According to B3LYP-D4/C-PCM with 12 explicit outer waters, the neutral complex [Sb(SO4)(OH)(H2O)3] in water (square pyramidal, singlet, ligand bound by 1 sulfuryl O; ligand, in any protonation state: sulfate) has a mean bond length from Sb to the ligand's sulfuryl O of 2.199 Å, a mean Sb–O(hydroxido) bond length of 2.008 Å, an average Sb–Ow bond distance of 2.388 Å, a number of solute–H···OH₂ hydrogen bonds to the outer waters of 4 and a number of hydrogen bonds donated to the solute by outer-shell water molecules of 6.